elementary step RhCl(CO)* + * → Rh(CO)* + Cl* on Rh(111) by rev-vdW-DF2 → stretched Rh-Cl bond length in the TS geometry (bond breaking) 3.17 Å, TS imaginary mode frequency with a frozen slab (absolute value) 79 cm^-1, net atomic Bader charges summed over the adsorbate in the transition state -0.46 e, zero-point energy correction to the forward activation energy -0.01 eV